Computed values

LaTiIr2Ga (I-4m2) by DFT-r2SCAN -> volume-normalised absorption cross-section of a small spherical particle in water over 400–700 nm 12 μm²/μm³, volume-normalised absorption cross-section of a small spherical particle in water over 700–1350 nm 6.2 μm²/μm³
TaCuGa (Amm2) by DFT-r2SCAN -> volume-normalised absorption cross-section of a small spherical particle in water over 400–700 nm 15 μm²/μm³, volume-normalised absorption cross-section of a small spherical particle in water over 700–1350 nm 3.9 μm²/μm³